Relaxed structures from a DFT study of randomly placed Re atoms on Al sites in Al3Sc (Pm-3m); 2.9 per 100 lattice sites, or 4% of the Al sites

They can include metastable forms, forms that only their symmetry keeps from distorting, and reference structures, such as a clean host or a free molecule. Many lattices were held, and may come from another functional. Learned potentials proposed many of the starting structures, and made any amorphous part.

A periodic cell (150 Al, 6 Re and 52 Sc atoms), relaxed in PBEsol with the lattice free:
208
Lattice="-0.0028 8.122 -12.2365 0.0011 12.1947 8.1654 16.2357 -0.0007 0.0032" pbc="T T T"
Sc 16.229 8.121 -12.224
Al 2.027 8.137 -10.195
Al 6.079 8.116 -10.196
Al 10.142 8.115 -10.191
Al 14.21 8.126 -10.191
Al -0.003 10.159 -10.199
Al 4.056 10.16 -10.203
Al 8.115 10.16 -10.198
Al 12.178 10.156 -10.192
Al 2.033 6.078 -8.165
Al 10.138 6.089 -8.151
Al 14.211 6.073 -8.169
Sc 0.007 8.129 -8.159
Sc 4.052 8.124 -8.158
Sc 8.108 8.126 -8.158
Sc 12.178 8.116 -8.161
Al 2.028 10.176 -8.157
Al 6.08 10.165 -8.157
Al 10.145 10.162 -8.161
Al 14.208 10.16 -8.159
Sc 0 12.205 -8.181
Sc 4.056 12.206 -8.18
Sc 8.11 12.206 -8.165
Sc 12.182 12.208 -8.161
Al 6.083 6.084 -8.149
Al 14.218 16.305 -6.154
Al 10.148 4.063 -6.112
Al 4.057 6.091 -6.115
Al 8.11 6.093 -6.116
Al 12.183 6.088 -6.125
Al 16.227 6.087 -6.124
Al 2.028 8.121 -6.12
Al 6.081 8.127 -6.118
Al 10.144 8.131 -6.122
Al 14.209 8.127 -6.126
Al 0.015 10.183 -6.126
Al 4.03 10.18 -6.116
Al 8.114 10.166 -6.116
Al 12.183 10.167 -6.125
Al 6.066 12.214 -6.114
Al 10.147 12.198 -6.12
Al 14.222 12.233 -6.114
Al 2.026 12.299 -6.07
Al 0.078 14.233 -6.073
Al 8.12 14.222 -6.11
Al 12.207 14.236 -6.103
Al 2.015 16.157 -6.053
Al 6.067 16.226 -6.101
Al 10.159 16.262 -6.107
Al 3.956 14.217 -6.044
Sc 4.052 4.059 -4.078
Sc 8.122 4.062 -4.072
Sc 12.181 4.061 -4.085
Sc 16.231 4.064 -4.072
Al 2.024 6.102 -4.081
Al 6.086 6.103 -4.076
Al 10.153 6.106 -4.077
Al 14.206 6.104 -4.081
Sc 4.049 8.14 -4.072
Sc 8.121 8.138 -4.073
Sc 12.187 8.139 -4.095
Sc 16.226 8.134 -4.096
Al 2.005 10.148 -4.082
Al 6.08 10.171 -4.074
Al 10.167 10.163 -4.089
Al 14.209 10.18 -4.077
Sc -0.002 12.197 -4.078
Sc 4.036 12.182 -4.06
Sc 8.122 12.179 -4.071
Sc 12.177 12.193 -4.091
Re 1.989 14.199 -4.052
Al 6.096 14.209 -4.058
Al 10.151 14.207 -4.068
Sc 0.004 16.242 -4.057
Sc 8.123 16.239 -4.061
Sc 12.177 16.237 -4.054
Al 2.017 18.288 -4.059
Al 6.08 18.267 -4.071
Al 10.155 18.276 -4.069
Sc 4.053 20.309 -4.066
Sc 8.118 20.312 -4.067
Sc 12.181 20.302 -4.056
Sc 4.035 16.236 -4.046
Al 14.213 18.259 -4.027
Al 14.243 14.199 -3.936
Al 12.181 6.117 -2.05
Al 16.229 6.116 -2.05
Re 0.018 14.205 -2.06
Al 3.967 14.194 -2.08
Al 1.98 16.09 -2.068
Al 4.057 2.027 -2.035
Al 8.121 2.027 -2.035
Al 12.202 2.013 -2.034
Al 16.21 2.017 -2.029
Al 2.023 4.054 -2.041
Al 6.089 4.067 -2.039
Al 10.156 4.054 -2.041
Al 14.203 4.06 -2.042
Al 4.034 6.117 -2.039
Al 8.145 6.117 -2.038
Al 1.992 8.235 -1.989
Al 6.082 8.18 -2.034
Al 10.187 8.257 -1.983
Al 14.212 8.263 -2.005
Al 3.908 10.184 -1.968
Al 8.23 10.163 -1.966
Al 10.179 12.073 -1.977
Al 1.948 12.237 -2.022
Al 6.076 12.162 -2.027
Al 14.268 12.172 -1.992
Al 8.144 14.195 -2.029
Al 12.156 14.198 -2.038
Al 6.075 16.217 -2.022
Al 10.145 16.246 -2.021
Al 14.264 16.154 -2.024
Al 0.013 18.29 -2.027
Al 4.034 18.266 -2.022
Al 8.114 18.276 -2.026
Al 12.18 18.266 -2.023
Al 0.001 10.161 -1.947
Al 12.214 10.179 -1.949
Al 1.964 14.226 -0.051
Al 14.269 14.238 -0.116
Al 2.027 2.033 0.001
Al 6.088 2.032 0.002
Al 10.151 2.026 0.004
Al 14.204 2.017 0
Sc 4.057 4.073 -0.004
Sc 8.124 4.073 0
Sc 12.181 4.062 0
Sc 16.228 4.063 -0.001
Al 2.017 6.093 -0.004
Al 6.088 6.122 -0.005
Al 10.162 6.094 0.001
Al 14.205 6.081 -0.009
Sc 4.038 8.145 -0.003
Sc 8.14 8.14 -0.001
Sc 12.205 8.125 -0.002
Sc 16.212 8.117 0
Re 1.971 10.179 -0.008
Al 6.087 10.161 0
Re 10.201 10.16 0.012
Re 14.225 10.176 -0.027
Sc 4.035 12.183 0.011
Sc 8.131 12.181 0.012
Sc 12.203 12.199 0.012
Sc 16.222 12.205 0.002
Al 6.08 14.195 0.015
Al 10.153 14.223 0.018
Sc 0.013 16.247 0.007
Sc 4.058 16.237 0.019
Sc 8.111 16.242 0.015
Sc 12.172 16.241 0.014
Al 2.025 4.071 2.03
Al 6.089 4.083 2.03
Al 10.154 4.071 2.04
Al 14.205 4.057 2.036
Al 4.042 6.124 2.03
Al 8.139 6.124 2.038
Al 12.201 6.127 2.046
Al 16.215 6.128 2.043
Al 6.088 8.174 2.036
Al 1.993 8.27 1.984
Al 10.188 8.258 1.993
Al 3.958 10.163 1.982
Al 8.214 10.156 1.988
Al 12.252 10.159 2.008
Al 16.174 10.163 2.008
Al 1.995 12.073 1.996
Al 10.182 12.058 1.998
Al 4.027 14.198 2.047
Al 2.026 16.242 2.045
Al 14.212 16.25 2.04
Al 14.212 8.327 2.058
Al 14.21 12.005 2.062
Al 6.09 12.145 2.051
Al 8.136 14.2 2.054
Al 12.208 14.196 2.052
Al 16.222 14.199 2.076
Al 6.089 16.249 2.055
Al 2.023 6.116 4.064
Al 6.075 6.111 4.083
Al 10.155 6.117 4.084
Al 14.218 6.095 4.08
Sc 4.06 8.136 4.074
Sc 8.11 8.132 4.085
Sc 12.192 8.135 4.095
Sc 16.233 8.138 4.082
Al 2.035 10.146 4.116
Al 6.086 10.154 4.082
Al 10.146 10.155 4.111
Re 14.209 10.161 4.114
Sc 4.057 12.174 4.093
Sc 8.118 12.178 4.095
Sc 12.185 12.181 4.092
Sc 16.234 12.171 4.108
Al 2.02 14.209 4.098
Al 6.086 14.216 4.089
Al 10.157 14.208 4.087
Al 14.21 14.226 4.098
Al 4.049 10.136 6.136
Al 12.283 10.149 6.081
Al 16.153 10.139 6.089
Al 8.109 10.151 6.133
Al 14.209 12.09 6.076
Al 2.016 12.174 6.136
Al 6.085 12.185 6.135
Al 10.163 12.167 6.132

A periodic cell (150 Al, 6 Re and 52 Sc atoms), relaxed in PBEsol with the lattice free:
208
Lattice="-12.2001 -8.1548 -4.0707 -8.1298 4.0795 12.1972 -4.0641 12.2199 -8.1245" pbc="T T T"
Al -14.227 4.045 -10.163
Al -12.099 6.153 -10.166
Al -10.167 6.166 -8.225
Sc -16.244 4.068 -8.132
Sc -12.185 4.061 -8.132
Al -14.227 6.102 -8.136
Sc -12.208 8.138 -8.12
Sc -8.138 8.152 -8.116
Al -6.112 10.183 -8.146
Al -14.237 -1.984 -8.036
Al -14.244 1.969 -8.01
Al -12.305 -1.984 -6.093
Re -14.244 -0.008 -6.097
Al -10.142 -0.007 -6.104
Al -16.263 2.032 -6.096
Al -12.279 1.973 -6.096
Re -18.284 4.073 -6.085
Al -14.209 4.095 -6.103
Al -10.167 4.067 -6.109
Al -20.207 6.037 -6.106
Al -16.375 6.056 -6.077
Al -12.163 6.108 -6.109
Al -8.162 6.111 -6.105
Al -14.232 8.118 -6.102
Al -6.105 8.148 -6.086
Al -10.174 8.153 -6.077
Al -8.123 10.185 -6.089
Al -4.062 10.184 -6.076
Al -6.093 12.215 -6.101
Al -14.24 1.978 -4.184
Al -18.272 2.099 -4.162
Sc -12.2 -4.091 -4.067
Al -14.234 -1.984 -4.149
Al -10.166 -2.038 -4.075
Sc -16.27 -0.001 -4.06
Sc -12.192 -0.005 -4.064
Sc -8.131 -0.001 -4.063
Al -10.179 2.03 -4.092
Al -6.104 2.029 -4.061
Sc -16.251 4.072 -4.071
Sc -12.187 4.073 -4.071
Sc -8.136 4.066 -4.069
Sc -4.068 4.069 -4.069
Al -18.347 6.044 -4.06
Al -14.233 6.107 -4.081
Al -6.095 6.109 -4.051
Sc -16.254 8.146 -4.052
Sc -12.199 8.148 -4.056
Sc -4.074 8.146 -4.06
Sc -8.136 8.151 -4.053
Sc -8.13 12.21 -4.067
Al -10.166 6.112 -4.049
Al -10.167 10.186 -4.048
Al -6.077 10.245 -3.939
Al -10.166 -0.007 -2.053
Al -14.223 4.063 -2.057
Al -12.219 -6.123 -2.028
Al -14.234 -4.083 -2.033
Al -10.183 -4.073 -2.029
Al -8.058 -2.097 -2.022
Al -16.25 -2.045 -2.044
Al -12.205 -2.044 -2.036
Al -14.23 0.003 -2.01
Al -6.109 0.017 -2.023
Al -16.25 2.041 -2.043
Al -12.211 2.032 -2.026
Al -8.155 2.036 -2.017
Al -4.069 2.031 -2.033
Al -2.034 4.047 -2.03
Al -10.169 4.074 -2.021
Al -6.093 4.073 -2.028
Al -18.344 4.172 -2.019
Re -20.311 6.096 -2.04
Al -16.228 6.103 -2.028
Al -12.211 6.117 -2.019
Al -8.143 6.115 -2.029
Al -3.977 6.164 -2.023
Al -18.341 8.016 -2.048
Al -6.11 8.128 -2.026
Al -14.231 8.152 -2.027
Al -10.16 8.154 -2.023
Al -16.277 10.175 -2.028
Al -12.223 10.198 -2.038
Al -8.043 10.243 -2.025
Al -10.178 12.251 -2.022
Al -6.117 -2.099 -0.083
Al -22.298 6.1 -0.102
Al -18.342 6.103 -0.069
Sc -16.26 -4.076 -0.002
Sc -12.202 -4.081 -0.005
Al -14.222 -2.041 0.015
Sc -16.27 0.002 -0.001
Sc -12.2 -0.004 0.004
Sc -8.132 0.006 -0.004
Sc -4.071 -0.003 -0.002
Al -6.115 2.033 0.025
Al -2.033 2.031 0.001
Al -18.285 2.053 0.008
Sc -20.328 4.065 0.004
Sc -16.254 4.067 -0.006
Sc -12.188 4.072 0
Sc -8.127 4.082 0.004
Sc -4.066 4.061 0.01
Al -10.178 6.117 0.018
Al -6.083 6.113 -0.007
Sc -20.315 8.132 0.011
Sc -16.262 8.141 -0.005
Sc -8.132 8.145 0.002
Sc -12.197 8.176 0.003
Al -14.246 10.193 0.022
Al -10.147 10.208 0.002
Sc -12.201 12.234 0.005
Sc -8.118 12.218 0
Al -14.227 -6.18 0.073
Al -10.158 -1.985 0.076
Al -10.182 1.981 0.117
Al -14.212 2.085 0.12
Al -14.224 6.053 0.083
Al -18.296 10.235 0.072
Al -10.084 14.263 0.081
Al -14.218 -4.067 2.04
Al -16.28 -2.043 2.035
Al -12.103 -1.989 2.031
Al -8.229 -1.979 2.021
Al -18.295 0.003 2.033
Al -14.247 -0.028 2.032
Re -10.173 0.003 2.03
Al -6.083 -0.007 2.031
Al -20.354 2.044 2.043
Al -12.194 2.034 2.03
Al -8.214 1.986 2.035
Al -4.04 2.031 2.05
Al -16.181 2.092 2.03
Al -22.369 4.096 2.011
Al -18.315 4.087 2.03
Re -14.211 4.074 2.031
Al -10.148 4.099 2.038
Al -6.102 4.071 2.039
Al -16.15 6.052 2.027
Al -12.291 6.065 2.031
Al -8.119 6.111 2.039
Al -18.284 8.096 2.02
Al -6.095 8.148 2.025
Al -14.236 8.181 2.035
Al -10.165 8.152 2.034
Al -16.363 10.243 2.033
Al -12.187 10.212 2.035
Al -8.098 10.179 2.022
Al -14.223 12.226 2.042
Al -10.093 12.322 2.026
Al -12.205 14.258 2.035
Al -20.357 6.1 2.064
Al -14.216 2.091 3.94
Al -10.168 -1.977 3.971
Al -10.182 1.98 3.953
Al -14.224 6.054 3.974
Al -10.157 10.213 4.042
Sc -16.249 -4.074 4.056
Al -18.296 -2.06 4.083
Al -14.221 -2.047 4.061
Sc -20.326 -0.005 4.07
Sc -16.275 0.001 4.06
Sc -12.211 -0.004 4.056
Sc -8.132 0.006 4.067
Al -18.295 2.04 4.066
Al -6.092 2.034 4.06
Sc -20.335 4.072 4.07
Sc -16.256 4.069 4.064
Sc -12.191 4.075 4.063
Sc -8.124 4.073 4.074
Al -18.295 6.103 4.079
Al -10.171 6.121 4.056
Al -6.096 6.114 4.068
Sc -16.269 8.143 4.057
Sc -12.195 8.174 4.065
Sc -8.128 8.159 4.07
Al -14.247 10.194 4.058
Sc -12.198 12.232 4.07
Sc -12.191 16.285 4.07
Al -18.228 -4.177 6.089
Al -20.325 -2.057 6.094
Al -16.247 -2.029 6.109
Al -18.297 0.005 6.101
Al -14.237 0.009 6.071
Al -10.181 0.002 6.111
Al -16.219 2.043 6.094
Al -12.223 2.038 6.084
Al -8.161 2.033 6.091
Al -6.087 4.047 6.111
Al -14.225 4.074 6.115
Al -10.174 4.076 6.088
Al -16.238 6.106 6.083
Al -12.218 6.117 6.084
Al -8.12 6.112 6.102
Al -14.232 8.152 6.088
Al -10.16 8.155 6.106
Al -12.176 10.197 6.11
Al -18.279 -2.058 8.135
Sc -16.276 0.013 8.123
Sc -12.205 0.002 8.119
Al -10.187 2.034 8.148
Sc -12.204 4.078 8.13
Sc -8.136 4.063 8.127
Al -10.165 6.113 8.122
Al -14.239 1.982 8.23
Re -14.239 -0.006 10.155
Al -12.301 1.98 10.167
Al -10.174 4.069 10.16

A periodic cell (150 Al, 6 Re and 52 Sc atoms), relaxed in PBEsol with the lattice free:
208
Lattice="-4.0786 12.1816 -0.0006 0.0012 0.0011 -16.2683 -16.3115 -4.0596 0.0014" pbc="T T T"
Sc -16.307 4.055 -16.266
Sc -8.159 4.084 -16.266
Sc -4.06 4.068 -16.265
Al -10.206 6.069 -16.258
Al -6.106 6.077 -16.265
Sc -16.318 8.132 -16.257
Sc -8.156 8.13 -16.263
Al -6.109 10.148 -16.265
Al -10.179 10.169 -16.265
Al -10.161 0.123 -14.273
Al -6.157 0.117 -14.263
Re -8.144 2.027 -14.294
Al -10.163 3.916 -14.264
Al -6.166 3.945 -14.258
Al -14.275 8.139 -14.251
Al -16.278 -2.017 -14.244
Al -12.249 -2.004 -14.226
Al -2.025 0.002 -14.233
Al -14.284 0.097 -14.188
Al -16.206 2.033 -14.152
Al -12.353 2.037 -14.189
Al -4.056 2.034 -14.25
Al -18.337 4.02 -14.246
Al -14.28 3.96 -14.18
Al -2.021 4.101 -14.243
Al -16.296 6.084 -14.243
Al -12.254 6.066 -14.242
Al -8.167 6.105 -14.232
Al -4.084 6.083 -14.244
Al -18.345 8.134 -14.247
Al -10.196 8.117 -14.24
Al -6.12 8.132 -14.234
Al -12.244 10.133 -14.247
Al -4.064 10.145 -14.237
Al -8.16 10.166 -14.234
Al -10.125 2.025 -12.319
Al -6.182 2.03 -12.309
Al -14.259 -2.041 -12.187
Al -10.197 -2.008 -12.242
Sc -16.308 -0.012 -12.192
Sc -12.228 0.012 -12.221
Sc -8.16 0.005 -12.231
Sc -4.075 0.007 -12.205
Re -14.288 2.027 -12.182
Al -2.03 2.034 -12.211
Sc -8.16 4.048 -12.217
Sc -16.312 4.078 -12.192
Sc -12.237 4.05 -12.214
Sc -4.076 4.058 -12.213
Al -18.34 6.089 -12.208
Al -14.278 6.12 -12.206
Al -10.205 6.073 -12.228
Al -6.125 6.077 -12.228
Al -2.042 6.092 -12.194
Sc -20.376 8.117 -12.2
Sc -16.306 8.138 -12.21
Sc -12.24 8.118 -12.218
Sc -8.168 8.134 -12.201
Sc -4.078 8.11 -12.208
Al -10.206 10.165 -12.23
Al -6.111 10.152 -12.204
Al -16.29 -2.018 -10.159
Al -6.135 0.002 -10.187
Al -2.03 0.011 -10.165
Al -14.257 0.082 -10.22
Al -16.211 2.03 -10.216
Al -12.315 2.021 -10.236
Al -8.172 2.018 -10.164
Al -4.083 2.032 -10.18
Al -18.334 4.048 -10.164
Al -14.27 3.957 -10.219
Al -10.212 4.028 -10.183
Al -6.125 4.042 -10.187
Al -2.027 4.069 -10.164
Al -16.271 6.096 -10.165
Al -12.27 6.089 -10.171
Al -8.167 6.084 -10.18
Al -4.085 6.087 -10.171
Al -18.329 8.133 -10.167
Al -10.216 8.139 -10.176
Al -6.118 8.114 -10.172
Al -4.067 10.15 -10.167
Al -8.153 10.155 -10.17
Al -12.146 -2.01 -10.107
Al -8.257 -2.021 -10.12
Al -10.204 -0.06 -10.123
Al -14.272 8.232 -10.114
Sc -16.299 -4.053 -8.129
Al -14.276 -2.013 -8.144
Re -10.193 -2.02 -8.138
Sc -16.308 0.001 -8.12
Sc -12.227 0.02 -8.123
Sc -8.159 0.005 -8.133
Sc -4.081 0.005 -8.138
Al -18.337 2.029 -8.14
Al -14.267 2.025 -8.111
Al -10.199 2.046 -8.132
Al -6.129 2.03 -8.135
Al -2.04 2.034 -8.126
Sc -16.309 4.056 -8.124
Sc -12.233 4.056 -8.12
Sc -8.164 4.062 -8.14
Sc -4.082 4.06 -8.134
Al -18.337 6.094 -8.125
Al -14.27 6.069 -8.131
Al -10.204 6.092 -8.134
Al -6.121 6.085 -8.133
Sc -16.308 8.121 -8.135
Sc -12.231 8.115 -8.132
Sc -8.159 8.121 -8.14
Sc -4.07 8.116 -8.131
Al -10.19 10.156 -8.132
Al -6.113 10.152 -8.133
Al -12.121 -2.022 -6.171
Al -16.315 -2.028 -6.09
Al -8.246 -2.027 -6.145
Al -10.19 -0.095 -6.133
Al -14.253 -0.017 -6.076
Al -6.135 0.007 -6.087
Al -2.037 0.003 -6.103
Al -16.303 2.025 -6.109
Al -12.209 2.019 -6.074
Al -8.186 2.019 -6.108
Al -4.087 2.031 -6.091
Al -18.349 4.044 -6.084
Al -14.268 4.035 -6.085
Al -6.13 4.038 -6.089
Al -10.193 4.055 -6.081
Al -2.044 4.073 -6.086
Al -16.288 6.108 -6.09
Al -12.247 6.103 -6.089
Al -8.166 6.087 -6.096
Al -4.076 6.087 -6.088
Al -10.209 8.135 -6.099
Al -6.121 8.118 -6.102
Al -18.331 8.165 -6.086
Al -14.27 8.24 -6.146
Al -8.153 10.155 -6.105
Al -4.069 10.152 -6.099
Sc -16.311 -0.012 -4.074
Sc -4.08 0.008 -4.063
Sc -8.158 4.046 -4.053
Sc -16.307 4.073 -4.08
Sc -12.231 4.063 -4.057
Sc -4.093 4.053 -4.061
Sc -20.382 8.113 -4.068
Sc -16.305 8.142 -4.065
Sc -12.234 8.116 -4.052
Sc -8.165 8.133 -4.069
Sc -4.085 8.118 -4.064
Al -6.118 10.15 -4.071
Sc -12.22 0.005 -4.04
Sc -8.156 0.001 -4.034
Al -18.289 2.024 -3.978
Al -14.331 2.018 -3.952
Al -6.185 2.024 -3.964
Al -2.039 2.037 -4.049
Al -18.345 6.096 -4.035
Al -14.274 6.107 -4.033
Al -10.193 6.08 -4.049
Al -6.124 6.078 -4.048
Al -10.204 10.161 -4.047
Al -14.203 -2.011 -3.945
Al -10.25 -2.01 -3.927
Al -10.129 2.018 -3.936
Al -16.328 -2.05 -2.04
Re -12.242 -2.002 -2.023
Al -14.291 0.004 -2.035
Al -10.198 0.022 -2.008
Al -2.029 -0.009 -2.038
Al -6.154 0.112 -2.003
Re -16.326 2.022 -2.049
Re -8.152 2.018 -1.975
Al -4.057 2.039 -2.019
Al -12.231 2.058 -2.018
Al -6.166 3.939 -2.011
Al -18.288 3.95 -2.039
Al -14.338 3.979 -2.039
Al -10.147 3.969 -2.011
Al -1.984 4.147 -2.04
Al -16.315 6.1 -2.033
Al -12.231 6.076 -2.031
Al -8.165 6.109 -2.033
Al -4.097 6.082 -2.035
Al -10.194 8.111 -2.027
Al -6.117 8.132 -2.032
Al -18.29 8.222 -2.031
Al -14.335 8.214 -2.021
Al -12.214 10.125 -2.024
Al -4.064 10.146 -2.036
Al -8.161 10.164 -2.031
Al -14.227 -2.008 -0.114
Al -10.267 -2.008 -0.096
Al -18.277 2.028 -0.098
Al -14.347 2.024 -0.123
Sc -16.312 0.008 -0.007
Sc -12.258 0.015 -0.01
Sc -8.155 -0.032 -0.004
Sc -4.051 0.008 0.001
Al -10.114 2.019 -0.031
Al -6.201 2.027 -0.001
Al -2.026 2.043 -0.017
Sc -12.259 4.06 -0.004
Al -18.347 6.086 -0.033
Al -14.283 6.086 -0.028
Sc -20.383 8.113 -0.002
Sc -12.232 8.099 0
Sc -4.072 8.113 -0.002
